Simulation summary

Calculations on a (111) slab of monoclinic TlCd$_2$O$_2$(BO$_3$) (P2/m) with r2SCAN (remark: may be polar) yield a γ$_{surf}$ of 0.72 J/m2.